HSE06@PBE run on InSb, (110)-oriented film, thickness ≈ 12 Å, As substituted for the outermost Sb finished: theoretical minimum direct band gap = 0.873 eV
PBE0@PBE run on BCLi (11-20) (#194), thickness t = 8.2 Å finished: theoretical minimum direct band gap = 2.485 eV
r2SCAN+rVV10 run on SSb2SeTe (#11), ultrathin sheet, 2 ML finished: theoretical minimum direct band gap = 0.610 eV
r²SCAN run on Sb4Se3Te3 (#6) finished: theoretical minimum direct band gap = 0.273 eV